Simulation summary

At the DFT-PBEsol level, Rh2AlSc (Fm-3m, no. 225) shows a density of states within about 0.2 eV of the Fermi level of 0.136 states/eV per atom.